Q: What does PBEsol ΔSCF on r²SCAN+rVV10 geometries give for a surface Hf atom (bonded to 6 O, and to Cl of the adsorbate; 0.9 Å below the adsorbate-free surface's top heavy atom; one of 2 alike) beside intact adsorbed SiCl4 on clean monoclinic HfO2(-111) slab (coverage 0.76 per nm²) (remark: its lab check passed, but had no case like this; at best metastable, as a reacted form is lower; less sure for a transition metal in a compound)?
A: The Hf 4f7/2 CLS relative to the substrate component is 0.12 eV.

Task: estimate the r²SCAN ΔSCF on r²SCAN+rVV10 geometries result for a Hf atom (bonded to 4 Br, and to 3 O of the surface) of intact adsorbed HfBr4 on α-Al2O3 (0001) (hydroxylated, bridging OH: 15.3 nm⁻²) (coverage 0.73 per nm²) (remark: not checked against measurements; less sure for a transition metal in a compound).
Answer: Hf 4f7/2 core-level shift with respect to Hf bound to 4 Br atoms in gaseous HfBr4 -2.56 eV, initial-state contribution to the Hf 4f7/2 core-level shift relative to Hf bonded to 4 Br in gas-phase HfBr4 -1.65 eV and final-state contribution to the Hf 4f7/2 core-level shift relative to Hf bonded to 4 Br in gas-phase HfBr4 -0.91 eV

Q: What does HSE06 ΔSCF on r²SCAN+rVV10 geometries give for a Hf atom (in C6H18HfN3; bonded to 3 N, and to 3 O of the surface) of the adsorbed product of the step O-H* + Hf(NMe2)4 → O-Hf(NMe2)3* + HNMe2 on 4H-SiC(0001), with one OH on each top Si atom (coverage 1.02 per nm²) (remark: not checked against measurements; an idealized termination; the product may have lower forms; less sure for a transition metal in a compound)?
A: The change in hafnium 4f7/2 binding energy from Hf bound to 4 N in tetrakis(dimethylamino)hafnium gas is 0.20 eV.

Task: estimate the r²SCAN ΔSCF on r²SCAN+rVV10 geometries result for a Hf atom (in C7H12HfNO; bonded to O, N and 5 C, and to O of the surface) of the adsorbed product of the step O-Hf(C5H5)(NMe2)2* + H2O → O-Hf(C5H5)(NMe2)(OH)* + HNMe2 (earlier: HfCp(NMe2)3 binds at O-H and loses NMe2 as HNMe2) on α-cristobalite SiO2(101) slab with single (Q3) silanols at a coverage of 4.9 nm⁻² (coverage 0.61 per nm²) (remark: not checked against measurements; the product may have lower forms; less sure for a transition metal in a compound).
Answer: Hf 4f7/2 binding energy shift with respect to Hf coordinated by 3 N and 5 C in gas-phase CpHf(NMe2)3 1.32 eV, initial-state part of the Hf 4f7/2 shift (relative to Hf bonded to 3 N and 5 C in gaseous HfCp(NMe2)3) 1.56 eV and final-state (screening) part of the Hf 4f7/2 shift (relative to Hf bonded to 3 N and 5 C in gaseous HfCp(NMe2)3) -0.24 eV

Q: What does RPBE ΔSCF on r²SCAN+rVV10 geometries give for a Hf atom (bonded to 4 O, and to O and Ru of the surface) of intact adsorbed Hf(OMe)4 on Ru(0001) with one hcp-bound O atom per four top-layer Ru atoms (2×2 periodicity) (coverage 0.99 per nm²) (remark: not checked against measurements; less sure for a transition metal in a compound)?
A: The core-level Hf 4f7/2 binding-energy shift (relative to Hf bonded to 4 O in gaseous Hf(OMe)4, after adding the adsorbate-free surface's work function) is -0.85 eV.

Q: What does r²SCAN ΔSCF on r²SCAN+rVV10 geometries give for a Hf atom (bonded to 4 F, and to 2 O of the surface) of intact adsorbed HfF4 on Mo(110), with half a layer of O in threefold hollows (2×1) (coverage 0.89 per nm²) (remark: not checked against measurements; less sure for a transition metal in a compound)?
A: The Hf 4f7/2 chemical shift from hafnium bonded to 4 F in the free HfF4 molecule, vacuum-referenced by adding the adsorbate-free surface's work function is -3.01 eV, the initial-state component of the Hf 4f7/2 XPS chemical shift with respect to Hf coordinated by 4 F in gaseous HfF4, after addition of the adsorbate-free substrate's work function is -0.29 eV and the core-hole relaxation component of the hafnium 4f7/2 binding energy shift relative to Hf bonded to 4 F in an isolated HfF4 molecule, vacuum-aligned by adding the work function of the adsorbate-free slab is -2.72 eV.

Q: What does r²SCAN ΔSCF on r²SCAN+rVV10 geometries give for a Hf atom (bonded to 4 N, and to 2 Si of the surface) of intact adsorbed Hf(NMe2)4 on bare C54-TiSi2(001) (coverage 0.64 per nm²) (remark: not checked against measurements; the thin slab distorts; the surface is metastable, as it has a lower form; less sure for a transition metal in a compound)?
A: The core-level Hf 4f7/2 binding-energy shift (relative to Hf bonded to 4 N in gaseous Hf(NMe2)4, after adding the adsorbate-free surface's work function) is -0.99 eV, the initial-state part of the Hf 4f7/2 shift (relative to Hf bonded to 4 N in gaseous Hf(NMe2)4, after adding the adsorbate-free surface's work function) is 1.35 eV and the final-state (screening) part of the Hf 4f7/2 shift (relative to Hf bonded to 4 N in gaseous Hf(NMe2)4, after adding the adsorbate-free surface's work function) is -2.34 eV.

Q: What does PBEsol ΔSCF on r²SCAN+rVV10 geometries give for a Hf atom (in HfI3; bonded to 3 I, and to 3 Ir of the surface) of reacted HfI4 (split into HfI3 (on Ir) and I (on Ir)) on bare Ir(111) (coverage 0.98 per nm²) (remark: not checked against measurements; other products may be lower; less sure for a transition metal in a compound)?
A: The Hf 4f7/2 chemical shift from hafnium bonded to 4 I in the free HfI4 molecule, vacuum-referenced by adding the adsorbate-free surface's work function is -2.06 eV.

Task: estimate the r²SCAN ΔSCF on r²SCAN+rVV10 geometries result for a Hf atom (bonded to 3 N and 5 C, and to O of the surface) of intact adsorbed HfCp(NMe2)3 on amorphous InGaZnO4 with 6.9 OH per nm² (coverage 0.86 per nm²) (remark: not checked against measurements; one small patch, and a learned potential made the glass; the surface is metastable, as it has a lower form; less sure for a transition metal in a compound).
Answer: Hf 4f7/2 binding energy shift with respect to Hf coordinated by 3 N and 5 C in gas-phase CpHf(NMe2)3 0.42 eV, initial-state part of the Hf 4f7/2 shift (relative to Hf bonded to 3 N and 5 C in gaseous HfCp(NMe2)3) 1.24 eV and final-state (screening) part of the Hf 4f7/2 shift (relative to Hf bonded to 3 N and 5 C in gaseous HfCp(NMe2)3) -0.82 eV

Q: What does HSE06 ΔSCF on r²SCAN+rVV10 geometries give for a Hf atom (in Cl3Hf; bonded to 3 Cl, and to 2 Si of the surface) of the adsorbed product of the step HfCl4 → HfCl3* + Cl* on bare Si(100), with buckled dimers (p(2×2)) (coverage 0.85 per nm²) (remark: not checked against measurements; the product may have lower forms; less sure, as electrons probably drifted into a level that the hole pulls down; less sure for a transition metal in a compound)?
A: The Hf 4f7/2 core-level shift with respect to Hf bound to 4 Cl atoms in gaseous HfCl4 is -2.91 eV.

Q: What does PBEsol ΔSCF on r²SCAN+rVV10 geometries give for a Hf atom (in C6H18HfN3; bonded to 3 N, and to O of the surface) of the adsorbed product of the step O-H* + Hf(NMe2)4 → O-Hf(NMe2)3* + HNMe2 on Ge(100)-(2×1) with every dimer capped by one OH and one H, the OH groups aligned on one side of the row (coverage 0.78 per nm²) (remark: not checked against measurements; the product may have lower forms; less sure for a transition metal in a compound)?
A: The change in hafnium 4f7/2 binding energy from Hf bound to 4 N in tetrakis(dimethylamino)hafnium gas is -0.32 eV.

Q: What does RPBE ΔSCF on r²SCAN+rVV10 geometries give for a Hf atom (bonded to 4 Cl, and to 3 Rh of the surface) of intact adsorbed HfCl4 on clean Rh(111) (coverage 1.01 per nm²) (remark: not checked against measurements; less sure for a transition metal in a compound)?
A: The Hf 4f7/2 chemical shift from hafnium bonded to 4 Cl in the free HfCl4 molecule, vacuum-referenced by adding the adsorbate-free surface's work function is -3.46 eV.

Q: What does r²SCAN ΔSCF on r²SCAN+rVV10 geometries give for a Hf atom (bonded to 4 Cl, and to N of the surface) of intact adsorbed HfCl4 on bare, distorted (100) surface of cubic TaN (coverage 0.65 per nm²) (remark: not checked against measurements; the thin slab distorts; the surface is metastable, as it has a lower form; the slab is probably too thin, so it may be 0.4 eV off; less sure for a transition metal in a compound)?
A: The Hf 4f7/2 chemical shift from hafnium bonded to 4 Cl in the free HfCl4 molecule, vacuum-referenced by adding the adsorbate-free surface's work function is -5.34 eV, the initial-state component of the Hf 4f7/2 XPS chemical shift with respect to Hf coordinated by 4 Cl in gaseous HfCl4, after addition of the adsorbate-free substrate's work function is -1.97 eV and the core-hole relaxation component of the hafnium 4f7/2 binding energy shift relative to Hf bonded to 4 Cl in an isolated HfCl4 molecule, vacuum-aligned by adding the work function of the adsorbate-free slab is -3.37 eV.

Q: What does r²SCAN ΔSCF on r²SCAN+rVV10 geometries give for a Hf atom (bonded to 3 N and 5 C) of intact adsorbed HfCp(NMe2)3 on clean Si-Co-Si trilayer-terminated CoSi2(111) (coverage 0.91 per nm²) (remark: not checked against measurements; less sure for a transition metal in a compound)?
A: The core-level Hf 4f7/2 binding-energy shift (relative to Hf bonded to 3 N and 5 C in gaseous HfCp(NMe2)3, after adding the adsorbate-free surface's work function) is 1.41 eV, the initial-state part of the Hf 4f7/2 shift (relative to Hf bonded to 3 N and 5 C in gaseous HfCp(NMe2)3, after adding the adsorbate-free surface's work function) is 4.07 eV and the final-state (screening) part of the Hf 4f7/2 shift (relative to Hf bonded to 3 N and 5 C in gaseous HfCp(NMe2)3, after adding the adsorbate-free surface's work function) is -2.66 eV.

Task: estimate the RPBE ΔSCF on r²SCAN+rVV10 geometries result for a Hf atom (in C6H18HfN3; bonded to 3 N, and to 3 Al of the surface) of the adsorbed product of the step Hf(NMe2)4 → Hf(NMe2)3* + NMe2* on clean Al(111) (coverage 0.91 per nm²) (remark: not checked against measurements; the product may have lower forms; less sure for a transition metal in a compound).
Answer: core-level Hf 4f7/2 binding-energy shift (relative to Hf bonded to 4 N in gaseous Hf(NMe2)4, after adding the adsorbate-free surface's work function) -0.79 eV